Calculated properties

* monoclinic ZrO2 (space group P2_1/c), V_O-Si_Zr associate, charge -1, spin 1/2, on the O site with 3 Zr at a mean 2.09 Å, about C1 symmetry, nucleus: Zr with 6 O at 2.03 to 2.20 Å, 3.45 Å from the atom with the most spin: HSE06 (remark: the isotropic part is numerically unsure by about 3 MHz; the isotropic part lacks core polarization) a_iso(⁹¹Zr) -10.3 MHz